First-principles data

compound	space group	case	method	share of the lattice thermal conductivity that is tunnelling between modes at 300 K by the Boltzmann equation in r2SCAN, with one element's mass changed [%]	share of the heat-carrying phonons' scattering that is by four-phonon collisions at 300 K by the Boltzmann equation in r2SCAN, with one element's mass changed [%]	free path beyond which half of the heat is carried at 300 K by the Boltzmann equation in r2SCAN, with one element's mass changed [nm]	lattice thermal conductivity along a at 300 K by the Boltzmann equation in r2SCAN, with one element's mass changed [W/(m K)]	lattice thermal conductivity along b at 300 K by the Boltzmann equation in r2SCAN, with one element's mass changed [W/(m K)]	lattice thermal conductivity along c at 300 K by the Boltzmann equation in r2SCAN, with one element's mass changed [W/(m K)]
LiInSi2O6	C2/c	temperature: 300, mass of: Li, mass: 23.0	Boltzmann equation in r2SCAN, with Li's mass set to 23	8.07	9.5	38.0	5.02	5.55	9.27
ScIn3N4	Cm	temperature: 300, mass of: Sc, mass: 114.8	Boltzmann equation in r2SCAN, with Sc's mass set to 114.8	0.00	7.0	175.0	73.84	82.95	73.69
ZnInPS	R3m	temperature: 300, mass of: S, mass: 14.0	Boltzmann equation in r2SCAN, with S's mass set to 14	1.00	15.0	185.6	15.29	15.29	17.45
Ca₃Pb₂Ga₂SiO₁₂	No. 142	temperature: 300, mass of: Pb, mass: 118.7	Boltzmann equation in r2SCAN, with Pb's mass set to 118.7	19.68	4.5	43.3	3.66	3.66	4.40
chalcopyrite BeSnP₂	-	temperature: 300, grain: 20, mass of: P, mass: 74.9	Boltzmann equation in r2SCAN+rVV10, with P's mass set to 74.9	0.40	6.8	262.5	32.01	32.01	30.90
Rb₃Ag₃P₂	No. 166	temperature: 300, mass of: Rb, mass: 23.0	Boltzmann equation in r2SCAN, with Rb's mass set to 23	14.48	18.2	11.2	0.89	0.89	0.77
BiMgO3	R3	temperature: 300, mass of: Mg, mass: 65.4	Boltzmann equation in r2SCAN, with Mg's mass set to 65.4	11.00	6.0	61.4	3.52	3.52	3.62
LiCuIn2Te4	I-4	temperature: 300, mass of: Li, mass: 63.5	Boltzmann equation in r2SCAN+rVV10, with Li's mass set to 63.5	1.65	18.4	103.4	4.16	4.16	4.27
In₂CS	No. 122	temperature: 300, mass of: S, mass: 127.6	Boltzmann equation in r2SCAN, with S's mass set to 127.6	0.94	8.9	122.7	11.72	11.72	12.49
PbFCl-type barium hydride chloride	-	temperature: 300, mass of: H, mass: 19.0	Boltzmann equation in r2SCAN, with H's mass set to 19	3.12	7.9	14.3	3.04	3.04	1.97
Be₂Sn₂AsP₃	No. 5	temperature: 300, mass of: As, mass: 31.0	Boltzmann equation in r2SCAN+rVV10, with As's mass set to 31	0.00	6.0	395.9	29.22	31.16	30.23
half-Heusler ScPtSb	F-43m	temperature: 300, mass of: Sc, mass: 88.9	Boltzmann equation in r2SCAN, with Sc's mass set to 88.9	0.62	7.5	35.2	12.46	12.46	12.46
zircon-type scandium orthovanadate	No. 141	temperature: 300, mass of: Sc, mass: 209.0	Boltzmann equation in r2SCAN, with Sc's mass set to 209	17.42	14.7	3.3	2.59	2.59	2.89
Ba₄OF₆	No. 137	temperature: 300, mass of: Ba, mass: 300.0	Boltzmann equation in r2SCAN, with Ba's mass set to 300	6.23	8.1	52.7	4.02	4.02	3.61
CdZnTe₂	No. 115	temperature: 300, mass of: Cd, mass: 24.3	Boltzmann equation in r2SCAN+rVV10, with Cd's mass set to 24.3	1.00	26.0	164.6	9.25	9.25	8.01
β-trigermanium tetranitride	No. 176	temperature: 300, mass of: Ge, mass: 28.1	Boltzmann equation in r2SCAN, with Ge's mass set to 28.1	0.33	5.8	136.5	50.76	50.76	135.78
Mg₂ZnBN₃	No. 194	temperature: 300, mass of: Zn, mass: 24.3	Boltzmann equation in r2SCAN, with Zn's mass set to 24.3	0.67	9.2	60.1	49.34	49.34	21.87
wurtzite-derived Mg₂SbN₃	No. 36	temperature: 300, mass of: Sb, mass: 50.9	Boltzmann equation in r2SCAN, with Sb's mass set to 50.9	0.49	2.7	155.1	49.41	52.97	64.06
MgZn3S4	P-43m	temperature: 300, grain: 20, mass of: Mg, mass: 65.4	Boltzmann equation in r2SCAN, with Mg's mass set to 65.4	1.08	18.9	304.8	27.90	27.90	27.90
CdBe4Te5	I-4m2	temperature: 300, mass of: Cd, mass: 9.0	Boltzmann equation in r2SCAN, with Cd's mass set to 9	0.46	8.9	80.6	26.39	26.39	12.61
Mg₄ZnSe₅	No. 36	temperature: 300, mass of: Zn, mass: 138.0	Boltzmann equation in r2SCAN, with Zn's mass set to 138	2.30	12.3	149.6	5.80	6.70	9.37
OsSbSe	P21/c	temperature: 300, mass of: Os, mass: 102.9	Boltzmann equation in r2SCAN+rVV10, with Os's mass set to 102.9	0.38	2.2	100.2	24.74	23.35	24.15
Zn₂AsN₃	No. 36	temperature: 300, mass of: As, mass: 31.0	Boltzmann equation in r2SCAN, with As's mass set to 31	0.46	5.6	409.7	34.28	32.23	37.20
Cu₂HgSiTe₂S₂	No. 5	temperature: 300, mass of: Hg, mass: 65.4	Boltzmann equation in r2SCAN, with Hg's mass set to 65.4	4.22	21.4	85.5	2.07	2.48	2.43
K₂ZnTe₂	No. 72	temperature: 300, mass of: K, mass: 133.0	Boltzmann equation in r2SCAN+rVV10, with K's mass set to 133	10.12	11.0	14.3	0.74	0.65	1.09
CuGa2AsS2	I-4m2	temperature: 300, mass of: Cu, mass: 107.9	Boltzmann equation in r2SCAN, with Cu's mass set to 107.9	1.20	13.6	124.6	8.77	8.77	5.04
MgBeTe₂	No. 122	temperature: 300, mass of: Mg, mass: 60.0	Boltzmann equation in r2SCAN, with Mg's mass set to 60	1.00	8.0	129.2	10.89	10.89	9.35
Li₂Ba₂ThS₅	No. 12	temperature: 300, mass of: Li, mass: 63.5	Boltzmann equation in r2SCAN+rVV10, with Li's mass set to 63.5	7.48	10.4	21.4	1.50	2.77	1.21
SnSiTe₂	No. 6	temperature: 300, mass of: Si, mass: 72.6	Boltzmann equation in r2SCAN+rVV10, with Si's mass set to 72.6	5.49	10.6	7.5	1.75	2.48	1.57
SrCd3O4	Imm2	temperature: 300, mass of: Sr, mass: 40.1	Boltzmann equation in r2SCAN, with Sr's mass set to 40.1	6.52	15.0	36.1	3.88	7.76	3.19
RbV₃O₈	No. 11	temperature: 300, mass of: Rb, mass: 204.4	Boltzmann equation in r2SCAN, with Rb's mass set to 204.4	24.00	10.0	2.5	1.71	1.56	0.62
AlGeO₃	No. 162	temperature: 300, mass of: Ge, mass: 27.0	Boltzmann equation in r2SCAN, with Ge's mass set to 27	1.21	2.0	145.4	64.62	64.62	35.13